WNbGe2Si2 in Cm | SevenNet-0 (machine-learned potential) | lowest optical phonon at the zone centre (negative if imaginary) 85.85 cm⁻¹
HfNiAg in I4mm, No. 107 | GGA-PBEsol | lowest optical phonon at the zone centre (negative if imaginary) 139.2 cm⁻¹ | resistivity from phonons at 300 K (in the basal plane) 11.99 μΩ cm | resistivity from phonons at 300 K (along c) 17.34 μΩ cm | electron-phonon coupling constant λ 0.197 | electrons' mean free path at 300 K 12.15 nm
FePdPt2 in P4/mmm, No. 123, +0.75% uniaxial strain along [110] | PET-OMat-S (machine-learned potential) | lowest optical phonon at the zone centre (negative if imaginary) 101.7 cm⁻¹
MoAu2 in C2/c | MACE-MPA-0 (machine-learned potential) | lowest optical phonon at the zone centre (negative if imaginary) -158.7 cm⁻¹
TiMo4Al3 in I4/mmm, No. 139, on the lattice of TiCu4Al3 | HSE (remark: doubtful: it relaxed to a cell whose proportions differ from the given one's by over 8%) | lowest optical phonon at the zone centre (negative if imaginary) -106.7 cm⁻¹
Cs2RbAsF6 in Fm-3m, No. 225, +1.6% uniaxial strain along [110], other dimensions held | HSE | lowest optical phonon at the zone centre (negative if imaginary) -84.38 cm⁻¹
Ba2ScTaO6 in Fm-3m, No. 225, on the lattice of Ba2FeTaO6 | HSE | lowest optical phonon at the zone centre (negative if imaginary) 100.9 cm⁻¹
Ba2SrMn2O8 in R-3m, No. 166 | MACE-MPA-0 (machine-learned potential) | lowest optical phonon at the zone centre (negative if imaginary) -85.44 cm⁻¹
In4AlAs5 in I-4m2, No. 119 | MACE-MPA-0+D3(BJ) (machine-learned potential) | lowest optical phonon at the zone centre (negative if imaginary) 45.53 cm⁻¹
NbInPb in Cmcm, No. 63 | GGA-PBEsol | lowest optical phonon at the zone centre (negative if imaginary) 49.37 cm⁻¹
Ba4MgTe5 in R-3m, No. 166 | PET-OMat-S (machine-learned potential) | lowest optical phonon at the zone centre (negative if imaginary) 31.05 cm⁻¹
Cd4S3Te in Cm, No. 8, -1% uniaxial strain along [100] | PET-OMAD-S (machine-learned potential) | lowest optical phonon at the zone centre (negative if imaginary) 25.41 cm⁻¹
NbO in Pm-3m, No. 221, -0.5% uniaxial strain along [111] | PET-OMat-S (machine-learned potential) | lowest optical phonon at the zone centre (negative if imaginary) 132.0 cm⁻¹
LaSeBr in P4/nmm, No. 129 | HSE06+D3 | lowest optical phonon at the zone centre (negative if imaginary) 61.73 cm⁻¹
ZnAl2GeN4 in I-42m, No. 121 | HSE | lowest optical phonon at the zone centre (negative if imaginary) 196.5 cm⁻¹
Lu4S3O4 in Amm2, No. 38, on the lattice of Y4S3O4 | r²SCAN | lowest optical phonon at the zone centre (negative if imaginary) 42.41 cm⁻¹ | mean electronic relative permittivity 5.701 | long-wavelength refractive index (mean over directions) 2.388